We ran r²SCAN on HSE06 geometries on N on O's site next to N on O's site in monoclinic HfO2 (P21/c) (charge +3, spin 1/2, on the O site with 3 Hf at a mean 2.08 Å and the O site with 3 Hf at a mean 2.08 Å, about C1 symmetry, nucleus: O with 4 Hf at 2.14 to 2.24 Å, 2.6 Å from the atom with the most spin) (remark: in a test radical the isotropic part was over 25% off the all-electron value) and found that its isotropic ¹⁷O hyperfine coupling a is -3.68 MHz and its axial ¹⁷O hyperfine coupling b (A∥ = a + 2b) is -1.61 MHz.
We ran HSE06 (relaxed in HSE06) on low-density amorphous InGaZnO4 (5.53 g/cm³) with one O atom replaced by N (on a threefold-coordinated O site with Zn (1.84, 1.87 Å) and In (2.11 Å) neighbors in the pristine host) (remark: a learned potential made the glass; not checked against measurements, and a related check on crystals missed; one site in one model; may include the glass's own relaxation; the glass itself moved as HSE06 relaxed it) and found that its effective correlation energy U is -0.05 eV.
When the fragmentation of gaseous Al(NCO)3 into Al(NCO)2 and NCO⁻ upon electron capture is calculated with B2GP-PLYP-D3(BJ)//ωB97X-D3(BJ) (remark: not checked against measurements), the thermochemical threshold energy at 0 K is 1.81 eV.
We ran r²SCAN + T-matrix and Boltzmann transport on a Sn dopant on a Ga site (Sn_Ga) in cubic GaAs (charge state +1, free-carrier scattering neglected, defect concentration 1 × 10²⁰ cm⁻³) (remark: this method missed its lab check on dopants that give free carriers) and found that its mean phonon-defect scattering rate from the mass change alone (0.5 THz) is 0.0057 ns⁻¹, its mean phonon-defect scattering rate from the mass change alone (1 THz) is 0.13 ns⁻¹, its mean phonon-defect scattering rate from the mass change alone (1.5 THz) is 1.4 ns⁻¹, its mean phonon-defect scattering rate from the mass change alone (2 THz) is 14 ns⁻¹, its mean phonon-defect scattering rate from the mass change alone (3 THz) is 10 ns⁻¹ and its mean phonon-defect scattering rate from the mass change alone (4 THz) is 2.3 ns⁻¹.
When an Al dopant on a Si site adjacent to a H interstitial defect (Al_Si–H_i) in low quartz (SiO2) (charge +1, spin 1/2, about C1 symmetry, nucleus: H with 1 O at 0.98 Å, part of the defect, 3.33 Å from the atom with the most spin) is calculated with HSE06 (remark: HSE06, which gave the structure, may spread the hole too far), the isotropic ¹H hyperfine coupling a is 0.06 MHz, the axial ¹H hyperfine coupling b (A∥ = a + 2b) is 1.45 MHz and the net spin on the atom (in its Voronoi cell) is -0.001 electrons.
When RuO4/(2×2)-O/Ru(0001) with a quarter monolayer of hcp-site O (molecular adsorption, coverage 0.99 nm⁻²) is calculated with r²SCAN+rVV10 (remark: partly dissociated, with a bond stretched by over 18%; at best metastable, as a reacted form is lower in r2SCAN+rVV10), the deformation energy of the surface is 0.37 eV, the deformation energy of the adsorbate is 5.26 eV, the interaction energy of the deformed adsorbate and surface is -9.40 eV, the nonlocal dispersion term of the adsorption energy is -0.60 eV, the zero-point energy change on adsorption is -0.02 eV and the highest harmonic wavenumber of the adsorbate is 981 cm-1.
We ran transition-state theory on r²SCAN+rVV10 on MoO2Cl2 adsorbed on pristine TiC(100) (supercell area 1.21 nm², p_gas = 10 Pa) (remark: not checked against measurements) and found that its log10 of the equilibrium fractional coverage by the intact molecule, ignoring reactions (250 °C) is 0.0.
When dissociative electron capture by gaseous MoH2F2 to give MoHF2⁻ and atomic hydrogen is calculated with PBE0-D3(BJ)//ωB97X-D3(BJ) (remark: not checked against measurements; a ground state's spin is unsure), the thermochemical threshold energy at 0 K is 1.17 eV.
When Bi2Ni3Se2 (C2/m, #12) (structure relaxed with r2SCAN, axes chosen so that a > b > c) is calculated with LAK, the mean Fermi velocity is 6.15 ×10⁵ m/s.
We ran a mean-field microkinetic model on optB88-vdW//rev-vdW-DF2 (worse than guessing on published processes) on TaSi2 thermal ALD with alternating TaCl5 and Si3H8 pulses, TaCl5 first, on Si-terminated TaSi2(10-12) (doses: 10 Pa for 2 s then 100 Pa for 10 s, with 5 s purges) (remark: this model missed its lab check; some by-products' volatility is assumed; saturation is unsure, as dense layers rebuild the surface; self-limited growth) and found that its net Si growth per cycle (300 °C) is 2.0 atoms/nm² and its net Ta growth per cycle (300 °C) is 1.0 atoms/nm².
We ran ωB97M-V//ωB97X-D3(BJ) on the gas-phase ion-pair formation e⁻ + SnH3Me → SnH2Me⁺ + H⁻ + e⁻ (remark: not checked against measurements) and found that its thermochemical threshold energy at 0 K is 9.54 eV.
When a lattice vacancy adjacent to a F interstitial defect (V_Ge–F_i) in diamond-cubic Ge (Fd-3m, #227) (at the measured lattice, charge -2, spin 1/2, about C1 symmetry, nucleus: Ge with 3 Ge at 2.46 to 2.52 Å and 1 F at 2.60 Å, with the most spin) is calculated with r²SCAN on HSE06 geometries (remark: probably depends on the cell's size; sensitive to the k-mesh; the isotropic part lacks core polarization), the isotropic ⁷³Ge hyperfine coupling a is -208 MHz and the axial ⁷³Ge hyperfine coupling b (A∥ = a + 2b) is -9.06 MHz.
When Sn on Si's site next to interstitial Si in diamond cubic Si (Fd-3m) (charge +1, spin 1/2, about Cs symmetry, nucleus: Si with 4 Si at 2.35 to 2.36 Å, 4.5 Å from the atom with the most spin, mean of 2 alike) is calculated with HSE06 (remark: this charge is never the stable one; the isotropic part lacks core polarization), the isotropic ²⁹Si hyperfine coupling a is -66.3 MHz and the axial ²⁹Si hyperfine coupling b (A∥ = a + 2b) is -2.44 MHz.
We ran ωB97X-D3(BJ) on gaseous TeF5⁻ (singlet, anion of: tellurium pentafluoride) and found that its zero-point energy is 0.269 eV, its lowest harmonic wavenumber is 155 cm-1 and its highest harmonic wavenumber is 654 cm-1.
When ScPt2In (Fm-3m) (r2SCAN structure) is calculated with PBEsol + Boltzmann transport with a constant mean free path (remark: the same calculation in r2SCAN missed its lab check; the lattice has imaginary phonons at 295 K in one or more functionals), the ordinary weak-field Hall coefficient at 295 K (negative if electron-like) is 0.423 ×10⁻¹⁰ m³/C.
When HF attack on a Zr(OH)3-OZr(OH)3 cluster representing ZrO2 with Zr–O bond rupture in aqueous medium (1 M etchant, 3 more waters treated explicitly, bond from the metal to the incoming group forms first) is calculated with PBE0-D3(BJ)/SMD//B3LYP-D4 (remark: this method missed its lab check; the metal has fewer neighbors than in many solids, so may react far more easily than its film; the metal may hold too few waters; ωB97M-V's barriers on metals are below measured ones; forms with a further bridge, which can be much lower, were left out), the Gibbs energy barrier at 25 °C (largest rise from the reactants or any minimum reached first) is 45.0 kJ/mol and the log10 of the Eyring rate per bond in s⁻¹ (25 °C, 1 mol/L of etchant) is 4.9.
We ran ωB97X-D3(BJ) on an intermediate of the gas-phase ligand exchange RhCl(PF3)2 + BH3 → RhH(PF3)2 + BH2Cl (singlet, with both the old and the new bonds) and found that its Rh-Cl distance (bond that the reaction breaks) is 2.34 Å, its Rh-Cl Mayer bond order (bond that the reaction breaks) is 0.53, its B-H distance (bond that the reaction breaks) is 1.36 Å, its B-H Mayer bond order (bond that the reaction breaks) is 0.52, its Rh-H distance (bond that the reaction forms) is 1.72 Å and its Rh-H Mayer bond order (bond that the reaction forms) is 0.40.
When an isolated pair of neutral Ne and Mn atoms (lowest electronic state found, classical scattering by the repulsive part of the potential, by centre-of-mass energy) is calculated with scalar-relativistic CCSD(T) (remark: not checked against measurements), the momentum-transfer cross section (at 100 eV) is 2.61 Å², the momentum-transfer cross section (at 300 eV) is 1.38 Å², the momentum-transfer cross section (at 1000 eV) is 0.657 Å² and the momentum-transfer cross section (at 3000 eV) is 0.296 Å².
When the (111) ISF in GaP (F-43m, #216) is calculated with PBEsol on r²SCAN geometries, the fault energy is 38.5 mJ/m².
When the reaction N-Si(SiCl3)Cl2* + H → N-Si(SiCl3)Cl* + HCl (ligand's removal by a hydrogen atom; following N-H* + Si2Cl6 → N-Si(SiCl3)Cl2* + HCl; the grafted Si is bonded to one NH of the surface; SiCl3 = trichlorosilyl) on (0001) surface of β-Si3N4 covered by 6.0 NH2 and 6.0 NH per nm² (1.50 nm² surface cell) is calculated with transition-state theory on RPBE//r²SCAN+rVV10 (remark: not checked against measurements), the log10 of the rate of crossing the barrier in s⁻¹ (from the gas at 1 Torr, per free site, 100 °C) is -0.2, the log10 of the rate of crossing the barrier in s⁻¹ (from the gas at 1 Torr, per free site, 200 °C) is 1.0, the log10 of the rate of crossing the barrier in s⁻¹ (from the gas at 1 Torr, per free site, 300 °C) is 1.7 and the log10 of the rate of crossing the barrier in s⁻¹ (from the gas at 1 Torr, per free site, 400 °C) is 2.3.
When O2 on S's site in free-standing monolayer 1T-SnS2 is calculated with dielectric-dependent range-separated hybrid r²SCAN (remark: such values missed their lab check), the transition level above valence band (+2/0) is 1.01 eV, the transition level below conduction band (+2/0) is 2.57 eV and the transition level relative to the vacuum level (+2/0) is -7.01 eV.
When GaMe3 adsorbed on fluorinated monoclinic ZrO2(-111), with 18.0 F per nm² (molecular adsorption, coverage 0.75 nm⁻²) is calculated with r²SCAN+rVV10 (remark: the surface is metastable, as it has a lower form; a bond of the surface opens), the net Bader charge on the adsorbate is 0.18 e and the vacuum level shift on adsorption is -0.73 eV.
When Re at a substitutional site (Re_Ag) in Ag (Fm-3m, #225) is calculated with r2SCAN (remark: the same calculation in PBEsol missed its lab check), the isotropic principal value of the elastic dipole (positive if it expands the crystal) is -1.2 eV.
We ran binary-encounter-Bethe (BEB) theory on Hartree-Fock orbitals with an ωB97M-V threshold on gaseous CF3SH (name: trifluoromethanethiol) (remark: not checked against measurements) and found that its total electron-impact ionization cross section at 100 eV is 7.42 Å², its total electron-impact ionization cross section at 200 eV is 6.52 Å², its total electron-impact ionization cross section at 500 eV is 4.17 Å² and its total electron-impact ionization cross section at 1000 eV is 2.63 Å².